## adsorbate-free rutile-type TiO<sub>2</sub>(110), reaction Ti(acac)4* + 4 H* (on O) → Ti vacancy holding 4 H + Ti(acac)4(g) at a top Ti atom (originally bonded to 5 O), cell area 1.15 nm²
RPBE//r²SCAN+rVV10 results
remark: not checked against measurements; a state may be metastable; crowded by its periodic images; sensitive to the slab's thickness
etch product desorption energy: -1.87 eV

## fluorinated β-Ga<sub>2</sub>O<sub>3</sub> (010) surface with an F coverage of 11.6 nm⁻², reaction GaCl* + 2 F* → Ga vacancy + GaF2Cl(g) at a top Ga atom (originally bonded to 3 F and 2 O), cell area 1.37 nm²
RPBE//r²SCAN+rVV10 results
remark: not checked against measurements; the surface is metastable, as it has a lower form
etch product desorption energy: 2.03 eV

## α-AlF<sub>3</sub>(01-12) with an added AlF<sub>3</sub> monomer, reaction AlBr* + 2 F* → AlF2Br(g) at the added Al atom (originally bonded to 5 F), cell area 1.92 nm²
ωB97M-V//r²SCAN+rVV10 results
remark: not checked against measurements
etch product desorption energy: 3.21 eV

## amorphous AlOF, reaction Al(CH3)* + 2 F* → Al vacancy + AlF2(CH3)(g) at a top Al atom (originally bonded to 4 F and 2 O), rebuilt surface, 1.39 nm² simulation cell
r²SCAN+rVV10 results
remark: not checked against measurements; one site of one small amorphous model
etch product desorption energy: 5.16 eV

## chlorinated m-HfO<sub>2</sub>(-111) with 9.2 Cl/nm², reaction Hf(hfac)* + 3 Cl* → Hf vacancy + HfCl3(hfac)(g) at a top Hf atom (originally bonded to 4 O and 3 Cl), cell area 1.31 nm²
ωB97M-V//r²SCAN+rVV10 results
remark: not checked against measurements; includes the strain of a crowded layer; may include a rearrangement of the surface
etch product desorption energy: 2.34 eV

## MgCl<sub>2</sub> (10-14), reaction Mg* + 2 Cl* → Mg vacancy + MgCl2(g) at a top Mg atom (originally bonded to 5 Cl), cell area 1.56 nm²
RPBE//r²SCAN+rVV10 results
remark: not checked against measurements
etch product desorption energy: 1.98 eV

## fluorinated wz-ZnO(10-10), 11.9 F nm⁻², reaction Zn(DME)* + 2 F* → Zn vacancy + ZnF2(DME)(g) (DME = 1,2-dimethoxyethane) at a top Zn atom (originally bonded to 4 F and 1 O), cell area 1.34 nm²
r²SCAN+rVV10 results
remark: not checked against measurements; the surface is metastable, as it has a lower form
etch product desorption energy: 2.91 eV

## CoCl<sub>2</sub> (10-14), reaction Co(py)* + 2 Cl* → Co vacancy + CoCl2(py)(g) (py = pyridine) at a top Co atom (originally bonded to 5 Cl), cell area 1.49 nm²
ωB97M-V//r²SCAN+rVV10 results
remark: not checked against measurements
etch product desorption energy: 3.06 eV